Simulation summary

With DFT-r2SCAN, we obtain for monoclinic Ni$_{2}$PtTe$_{2}$ in P2$_{1}$/m a magnetic moment of 0.00 μB per atom. With DFT-r2SCAN, we obtain for SiB6 in R-3m a bulk modulus of 148 GPa. Calculations on triclinic Li$_{23}$Zr$_{12}$N$_{23}$ in P1 with DFT-r2SCAN yield a volume of 10.5 Å³ per atom. With DFT-HSE06, we obtain for monoclinic In$_{7}$GaO$_{12}$ in C2/c a calculated least direct gap of 2.69 eV. With DFT-r2SCAN, we obtain for trigonal NiAu$_{2}$In$_{6}$ in P-3m1 a volume of 22.1 Å³ per atom. Calculations on orthorhombic CsScTe$_{3}$ in Cmcm with r2SCAN+rVV10 yield a density of 4.97 g/cm³, an energy above competing phases of 157 meV/atom, a cohesive energy of 3.55 eV/atom and a states at Fermi level of 0.63 per eV per atom. Calculations on AlSeI in Pnma with r2SCAN+rVV10 yield a formation energy of -0.89 eV per atom. With DFT-HSE06, we obtain for orthorhombic Rb$_{2}$CdSn$_{2}$S$_{4}$ in Iba2 a calculated band gap of 1.78 eV.